orthorhombic CN2Nb2W [Amm2], Bi incorporated on the Nb sublattice (next to 2 C and 4 N), 1/10 substitution by r2SCAN+SOC => electronic density of states near the Fermi level (within about 0.4 eV) 0.146 states/eV per atom